Simulation summary

compound & symmetry & system & method & remark & result \\
\hline
zinc oxide (ZnO) & - & Ir atom occupying a Zn lattice site, spin state with total moment 1 μB for defect charge +2 and 2 μB for defect charge +1 & DFT-r2SCAN & such barriers missed their lab check, and real ones can be far lower & ΔE$_b$ for hole capture, q = +1 (classical, from potential energy curves along the configuration coordinate) 0.01 eV \\
silicon (Si) & - & In-Pt pair (In$_{Si}$–Pt$_{Si}$), spin state with total moment 0 μB for defect charge +1 and 1 μB for defect charge 0 & DFT-r2SCAN & from an extrapolated curve; such barriers missed their lab check, and real ones can be far lower & classical barrier for electron capture at charge state +1 (configuration-coordinate diagram) 1.43 eV \\
gallium nitride (GaN) & - & In-vacancy pair (In$_{Ga}$–Vac$_{Ga}$), spin state with total moment 2 μB for defect charge +1 and 3 μB for defect charge 0 & DD-r²SCAN & the same atoms are lower as another defect; may be a broken-symmetry spin state; the spin is unsure; the carrier changes its orbital on the way; such barriers missed their lab check, and real ones can be far lower & ΔE$_b$ for hole capture, q = 0 (classical, from potential energy curves along the configuration coordinate) 0.08 eV; Marcus activation energy for hole capture by the defect in charge state 0 0.13 eV \\
ordered Hf$_{0.5}$Zr$_{0.5}$O$_2$ & No. 7 & C-H pair (C$_{O}$–H$_{i}$), O site, CN = 2 Hf + 1 Zr, ⟨d⟩ = 2.11 Å, M = 1 μB (q = 0) and 0 μB (q = -1), metastable geometry for q = -1 & DFT-HSE06 & one charge is never the lowest (negative U); the host also self-traps holes; from an extrapolated curve; such barriers missed their lab check, and real ones can be far lower & ΔE$_b$ for hole capture, q = -1 (classical, from potential energy curves along the configuration coordinate) 0.88 eV \\
m-hafnium oxide & - & Ca-F pair (Ca$_{Hf}$–F$_{i}$), spin state with total moment 1 μB for defect charge -2 and 0 μB for defect charge -3, metastable form of the defect at charge -2 & DFT-HSE06 & one charge is never the lowest (negative U); such barriers missed their lab check, and real ones can be far lower & classical barrier for electron capture at charge state -2 (configuration-coordinate diagram) 0.58 eV \\
β-Ga2O3 & C2/m & S on O's site next to a vacancy of O, on the O site with 3 Ga neighbours at a mean 1.91 Å and the O site with 3 Ga neighbours at a mean 1.87 Å, net spin 1 μB at charge +1 and 0 μB at charge 0, in a metastable form at charge +1 & HISS & one charge is never the lowest (negative U); such barriers missed their lab check, and real ones can be far lower & classical barrier for electron capture at charge state +1 (configuration-coordinate diagram) 0.29 eV; Marcus barrier for electron capture in charge state +1 0.35 eV \\
rutile titanium dioxide & No. 136 & Ta atom occupying a Ti lattice site, spin state with total moment 0 μB for defect charge +1 and 1 μB for defect charge 0 & DFT-HSE06 & depends on the cell's size; such barriers missed their lab check, and real ones can be far lower & classical barrier for electron capture at charge state +1 (configuration-coordinate diagram) 0.05 eV; Marcus barrier for electron capture in charge state +1 0.06 eV \\
beta-silicon nitride & - & Ge-H pair (Ge$_{Si}$–H$_{i}$), spin state with total moment 1 μB for defect charge 0 and 0 μB for defect charge -1 & DD-r²SCAN & it has rearranged away from the named sites; one charge is never the lowest (negative U); from an extrapolated curve; such barriers missed their lab check, and real ones can be far lower & ΔE$_b$ for hole capture, q = -1 (classical, from potential energy curves along the configuration coordinate) 1.24 eV \\